Calculated properties

## a free-standing (112) film of 7 cation layers cut from tetragonal (P42/nmc) HfO2, indexed on a 3.6 × 3.6 × 5.2 Å cell, bare
r2SCAN+rVV10 results
remark: not checked against measurements
effective coordination number in cation layer 1 (counted from the surface, mean of both faces): 5.2
effective coordination number in cation layer 2 (counted from the surface, mean of both faces): 5.8
effective coordination number in cation layer 3 (counted from the surface, mean of both faces): 6.6
effective coordination number in cation layer 4 (counted from the surface, mean of both faces): 6.2